Computed values

crystal, symmetry, system, method, valence band maximum below the vacuum level [eV]
YSeF(11-20) slab, "P6_3/mmc, no. 194", t_film = 9.9 Å, r²SCAN, 6.5
MgPSe3, R-3, "sheet, 2 layers", DFT-LDA, 6.1